Task: estimate the PBEsol on HSE06 geometries result for P on Al's site in α-Al2O3 [R-3c] (charge -1, spin 1/2, about C3 symmetry, nucleus: Al with 6 O at 1.84 to 1.98 Å, 3.19 Å from the atom with the most spin, mean of 3 alike) (remark: the isotropic part lacks core polarization).
Answer: isotropic component of the aluminum-27 hyperfine interaction 1.46 MHz and axial part b of the aluminum-27 hyperfine interaction (A∥ = A_iso + 2b) 0.66 MHz

Q: What does transition-state theory on rev-vdW-DF2//r2SCAN+rVV10 give for the reaction Ta(NMe2)5 → Ta(NMe2)4* + NMe2* (Ta(NMe2)5 = pentakis(dimethylamido)tantalum) at a full inhibitor layer of acetic acid (bound by AcOH → C2H3O2* + ½ H2; 7.4 per nm²) on clean W(110) surface (1.48 nm² surface unit cell, gas-phase pressure of 10 Pa) (remark: not checked against measurements; a surface atom is drawn up, over an unknown barrier; from a constrained structure, not a true saddle; the inhibitors move aside, over an unknown barrier; with estimated vibrations)?
A: The Arrhenius activation energy for reaction from the adsorbed state (250 °C) is 7.55 eV, the log10 of the surface reaction rate constant relative to the adsorbed state, k in s⁻¹, T = 250 °C is -63.1 and the log10 of the reaction probability per impingement at T = 250 °C is -78.6.

Q: What does HSE06 on r2SCAN geometries give for the extrinsic Frank partial in SiC [F4̄3m] (b = 1/3⟨111⟩, line direction ⟨110⟩, stacking fault on (111), lowest-energy core structure found, dislocation dipole array with core separation 15 Å) (remark: this method missed its lab check; the cell has little or no gap, so it may not be converged; an electronic state is unsure)?
A: The highest occupied level relative to the bulk VBM, over both cores (bulk band gap 2.23 eV) is 2.19 eV and the lowest empty electronic level of the two cores, referenced to the bulk Ev (Eg,bulk = 2.23 eV) is 2.35 eV.

Q: What does DD-r2SCAN give for Se on O's site in monoclinic HfO2 [P21/c] (on the O site with 3 Hf neighbours at a mean 2.08 Å, net spin 1 μB at charge +1 and 0 μB at charge 0) (remark: it has rearranged away from the named sites; one charge is never the lowest (negative U); such values missed their lab check)?
A: The classical (Franck-Condon) emission energy for radiative electron capture at charge +1 is 2.90 eV and the vertical photoionisation energy for electron release from charge state 0 is 5.24 eV.

Task: estimate the DFT (r2SCAN) result for an O vacancy near the interface of amorphous SiO2 on amorphous InGaZnO4 (4.1 Å into the amorphous SiO2 from interface 1, at a site bonded to 2 Si) (remark: one site in one model; not converged with the cell's size; the same calculation in HSE06 missed its lab check).
Answer: effective U for charge state +1 -0.40 eV

Task: estimate the PBE0-D3(BJ)//ωB97X-D3(BJ) result for electron-attachment-induced OH loss from gas-phase SiH(OH)₂ giving SiH(OH)⁻ (remark: not checked against measurements).
Answer: thermochemical threshold at 0 K 3.53 eV

Task: estimate the DFT (PBEsol) result for Pt₂YSi [Pnma] (r2SCAN-relaxed structure, c < b < a).
Answer: Sharvin conductance per unit area through the (001) plane 0.344 ×10¹⁵ S/m², Sharvin conductance per unit area through the (100) plane 0.250 ×10¹⁵ S/m², Sharvin conductance per unit area through the (010) plane 0.362 ×10¹⁵ S/m², Sharvin conductance per unit area through the (110) plane 0.303 ×10¹⁵ S/m², Sharvin conductance per unit area through the (101) plane 0.311 ×10¹⁵ S/m² and Sharvin conductance per unit area through the (011) plane 0.333 ×10¹⁵ S/m²

Task: estimate the transition-state theory on HSE06-D3(BJ)//r2SCAN+rVV10 result for the etch step (*Ge)2GeF2 + HCl(g) → (*Ge)GeClF2 + *GeH (HCl breaking the Ge-Ge back bond; once the site has reacted with 1 HF) on hydrogen-passivated Ge(100)-2×1 surface with one hydrogen atom on each dimer atom (periodic slab with a lateral area of 1.28 nm²) (remark: r2SCAN+rVV10 missed its lab check on barriers).
Answer: log10(r/s⁻¹) for barrier crossing per vacant site from the gas at 1 Torr and 25 °C -23.8, log10(r/s⁻¹) for barrier crossing per vacant site from the gas at 1 Torr and 250 °C -12.2, log10(r/s⁻¹) for barrier crossing per vacant site from the gas at 1 Torr and 600 °C -5.9, log₁₀[k(25 °C)/s⁻¹] for reaction from the adsorbed complex -19.1, log₁₀[k(250 °C)/s⁻¹] for reaction from the adsorbed complex -5.6 and log₁₀[k(600 °C)/s⁻¹] for reaction from the adsorbed complex 1.6

Q: What does LAK on r2SCAN geometries give for a Zn atom (bonded to 4 O; 3.90 Å from the defect) at an O vacancy holding one H (charge +1; as H on metal; the missing O was bonded to 1 In and 2 Ga; nearest metals Ga at 1.9 Å, Ga at 1.9 Å, In at 2.7 Å, Zn at 3.4 Å and In at 3.5 Å) in amorphous In-Ga-Zn oxide (In:Ga:Zn = 1:3:2) (remark: such values missed their lab check; a learned potential made the glass)?
A: The ⁶⁷Zn quadrupole coupling constant (C_Q) is -20.5 MHz.

Task: estimate the r2SCAN+rVV10 result for the etch step (*O)SiF3 + COF2(g) → *OCOF + SiF4(g) (COF2 breaking the last Si-O back bond; once the site has reacted with 1 HF) on α-quartz SiO2(0001) with 9.7 geminal silanols per nm² (1.44 nm² cell) (remark: not checked against measurements; includes a rearrangement after desorption).
Answer: desorption energy E_des of the volatile product -0.07 eV

Q: What does HSE06 on r2SCAN geometries give for a Ga atom (neighbours O at 1.82, 1.84, 1.87 and 1.88 Å; nearest metal Ga at 2.91 Å; 4.51 Å from the defect) at an O vacancy (charge +1; the missing O was bonded to 4 Ga; nearest metals Ga at 1.7 Å, Ga at 2.1 Å, Ga at 2.2 Å, Ga at 2.3 Å and Ga at 3.3 Å) in non-crystalline Ga₂O₃ (remark: a learned potential made the glass; this form is never the stable one in HSE06)?
A: The Ns↑ − Ns↓ in the atom's PAW sphere is 0.003 electrons, the p-orbital spin population in the atom's PAW sphere is 0.004 electrons and the atomic d spin population ρd within the PAW radius is 0.001 electrons.

Task: estimate the ωB97X-D3(BJ) result for gaseous Al(SiH3)3⁻ (doublet, anion of: tris(silyl)aluminium).
Answer: ZPVE 1.986 eV

Task: estimate the rev-vdW-DF2//r2SCAN+rVV10 result for the etch step *RuO + *F → RuOF(g) (the Ru is an adatom, and takes F from the terrace) on Ru(0001) with its terrace covered by 4.0 F per nm² (lateral cell area of 1.01 nm²) (remark: not checked against measurements; a structure isn't fully relaxed; its electronic state is in doubt; the open-shell product is less sure).
Answer: ΔE_des of the gaseous product 4.53 eV and product desorption energy, starting from its lowest-energy adsorption mode found 5.11 eV

Task: estimate the r2SCAN-D4//ωB97X-D3(BJ) result for the gas-phase dissociative electron attachment e⁻ + SiMe2(vinyl) → SiMe(vinyl) + CH3⁻ (remark: not checked against measurements).
Answer: thermochemical threshold at 0 K 2.90 eV

Task: estimate the r2SCAN+rVV10 result for a Hf atom (in C9H24HfN3; bonded to 3 N, and to 2 O of the surface) of the adsorbed product of the step O-H* + Hf(NEtMe)4 → O-Hf(NEtMe)3* + HNEtMe on hydroxylated monoclinic ZrO2(-111), with 4.5 bridging OH per nm² (coverage 0.75 per nm²) (remark: the product may have lower forms).
Answer: minimum Hf–N bond length 2.07 angstrom, longest Hf–N bond 2.20 angstrom, shortest adsorbate–surface Hf–O distance 1.90 angstrom, longest Hf–O bond length to the surface 2.19 angstrom and height along the surface normal, measured from the adsorbate-free slab's topmost heavy atom 1.2 angstrom

Task: estimate the DFT (r2SCAN) result for an O atom (bonded to 3 In and 1 Ga; 2.78 Å from the defect) at interstitial H (charge -1; as H on metal; nearest metals Zn at 1.7 Å, In at 1.9 Å, Zn at 2.6 Å, Ga at 2.8 Å and Ga at 3.0 Å) in amorphous InGaZnO₄ cooled from the melt at 270 K/ps (remark: not checked against measurements; a learned potential made the glass; usually not the lowest form at this charge; without the cell's charged background, about 0.2 eV higher per unit of positive charge; with the core hole its sign may differ).
Answer: initial-state O 1s binding energy relative to the average for oxygen in the defect-free film -0.15 eV and change in the atom's initial-state O 1s binding energy on introducing the defect -0.22 eV

Q: What does CCSD(T)//ωB97X-D3(BJ) give for gaseous TaBr (name: tantalum monobromide) (remark: not checked against measurements; a ground state's spin is unsure; not a one-electron transition, so may not be a spectrum's first strong band)?
A: The vertical electron affinity is 1.15 eV.

Q: What does r2SCAN with HSE06 band edges give for interstitial B in rutile MgF2 [P42/mnm] (in the growth that favours it most, with chemical potentials relative to the elements of 0 eV for B) (remark: a lower state may be missing; an unsure finite-size correction; not checked against measurements)?
A: The formation energy (charge +3, Fermi level at VBM) is -11.01 eV, the formation energy (charge +2, Fermi level at VBM) is -5.56 eV, the formation energy (charge -3, Fermi level at VBM) is 34.60 eV and the formation energy (EF = Eg/2) is 3.19 eV.

Q: What does RPBE on rescaled r2SCAN geometries give for an unsupported (110) film with a thickness of 0.21 nm, made of AlIr [Pm3̄m] (thickness 1 ML, temperature 300 K, current direction [001]) (remark: not checked against measurements)?
A: The ballistic conductance per unit width G/W is 4.11 G₀/nm, the ballistic conductance normalised to cross-sectional area is 1.48 ×10¹⁵ S/m², the per-area ballistic conductance ratio (G/A)/(G/A)_bulk is 4.30, the (σ/τ)/(σ/τ)_bulk at equal constant τ is 2.74 and the relative contribution of the majority spin channel to the total ballistic conductance is 24 %.

Task: estimate the TASK on r2SCAN geometries result for SnO2 (P42/mnm) with Sb on 6.25% of the Sn sites (1.7×10²¹ cm⁻³) (periodic array of neutral dopants, at the undoped r2SCAN lattice, no spin-orbit coupling) (remark: the same calculation in HSE06 missed its lab check).
Answer: calculated energy gap change due to doping, between the band edges of host character -0.253 eV

Task: estimate the ωB97M-V//PBE0-D3(BJ) result for the gas-phase reaction Cr(vtms)(CO)5 → Cr(vtms)(CO)4 + CO (vtms: vinyltrimethylsilane) (remark: this method missed its lab check).
Answer: bond dissociation enthalpy (BDE) at 298 K 113.8 kJ/mol, reaction free energy at 298 K and 1 bar 69 kJ/mol, reaction free energy at 500 K and 1 bar 38 kJ/mol and reaction free energy at 700 K and 1 bar 7 kJ/mol

Task: estimate the CCSD(T)//PBE0-D3(BJ) result for the gas-phase reaction SnMe3(NMe2) → SnHMe3 + MeN=CH2 (remark: not checked against measurements).
Answer: single-step enthalpy barrier at 298 K 256.8 kJ/mol

Q: What does r2SCAN+rVV10 give for the 180° domain boundary on (213̄0) in wurtzite BeO (IDB* model, kink interval 2½ cells, step mechanism: kink motion, biaxial strain (in the plane perpendicular to the polarization axis): +4%) (remark: not checked against measurements)?
A: The domain wall formation energy per unit area is 216.3 mJ/m², the energy barrier for domain-wall motion by one step, per unit area is 162.0 mJ/m², the critical field for barrierless motion of the entire domain wall at 0 K is 29 MV/cm and the polarisation difference between the two domains separated by the wall is 227.7 μC cm⁻².

Task: estimate the transition-state theory with Eckart tunneling on PW6B95-D3(BJ)//ωB97X-D3(BJ) result for the gas-phase oxidative addition RhCl(CO)2 + N2H4 → Rh(NH2)2Cl(CO)2 (remark: the same calculation in ωB97M-V missed its lab check on rates; spin-contaminated; may be far slower at low pressure; the pair may be trapped as a complex).
Answer: log10 rate constant (cm3 molecule-1 s-1, 100 °C, high-P limit) -23.5, log10 rate constant (cm3 molecule-1 s-1, 200 °C, high-P limit) -21.6, log10 rate constant (cm3 molecule-1 s-1, 300 °C, high-P limit) -20.3 and log10 rate constant (cm3 molecule-1 s-1, 400 °C, high-P limit) -19.4